| formula | symmetry | system | method | remark | result |
|---|---|---|---|---|---|
| Ni1 Pt3 Si8 Ti4 | No. 6 | - | DFT (PBEsol) | - | electronic DOS in a window of about ±0.4 eV centered on the Fermi energy 0.591 states/eV per atom |
| C5 Ge1 Si5 Sn1 | No. 156 | -1% biaxial strain in the (0001) plane | DFT (PBE) | - | electronic DOS in a window of about ±0.4 eV centered on the Fermi energy 0.130 states/eV per atom; strain energy per atom 2.888 meV atom⁻¹; mean in-plane stress (negative in compression) -3.779 GPa |
| Ga3 N2 P1 | No. 156 | +2.4% biaxial strain in the (0001) plane | DFT (LDA) | - | electronic DOS in a window of about ±0.4 eV centered on the Fermi energy 0.043 states/eV per atom |
| Hf1 O8 Ti2 W1 | No. 35 | - | DFT (PBE) | - | electronic DOS in a window of about ±0.4 eV centered on the Fermi energy 0.383 states/eV per atom; DOS spin polarization near E_F 44.65 %; highest spin magnetic moment among all atomic sites 0.399 μ_B |
| C2 Nb1 Ta1 | No. 25 | - | DFT (LDA) | - | electronic DOS in a window of about ±0.4 eV centered on the Fermi energy 0.745 states/eV per atom |
| Cu3 Li4 Nb1 O8 | No. 12 | +4.5% biaxial strain in the (001) plane, other dimensions held | DFT (PBEsol) | doubtful | electronic DOS in a window of about ±0.4 eV centered on the Fermi energy 0.314 states/eV per atom; highest spin magnetic moment among all atomic sites 0.723 μ_B; strain energy per atom 27.85 meV atom⁻¹ |
| Pb1 S1 Si2 | No. 8 | at 1.5 GPa | DFT (LDA) | - | electronic DOS in a window of about ±0.4 eV centered on the Fermi energy 0.317 states/eV per atom |
| Hf1 Si8 Ti7 | No. 6 | -0.8% uniaxial strain along [100] | DFT (r2SCAN) | - | electronic DOS in a window of about ±0.4 eV centered on the Fermi energy 0.353 states/eV per atom; strain energy per atom 0.841 meV atom⁻¹; applied uniaxial stress (σ > 0 for tension) -2.251 GPa |
| Nb4VSe8 | P63/mmc | at 8 GPa | DFT (LDA) | - | electronic DOS in a window of about ±0.4 eV centered on the Fermi energy 0.406 states/eV per atom; DOS spin polarization near E_F 37.86 %; highest spin magnetic moment among all atomic sites 1.442 μ_B |
| Fe3 Ni1 Si1 | No. 198 | - | DFT (PBEsol) | - | electronic DOS in a window of about ±0.4 eV centered on the Fermi energy 0.928 states/eV per atom; DOS spin polarization near E_F -27.49 %; highest spin magnetic moment among all atomic sites 2.126 μ_B |
| Mo1 Si8 Ta2 Zr1 | No. 21 | - | WC | - | electronic DOS in a window of about ±0.4 eV centered on the Fermi energy 0.367 states/eV per atom |
| In3Cu5O4 | Cm | - | DFT (r2SCAN) | doubtful: the average over energy may be far from the value at the Fermi level itself, and can even change the other way | electronic DOS in a window of about ±0.4 eV centered on the Fermi energy 0.181 states/eV per atom |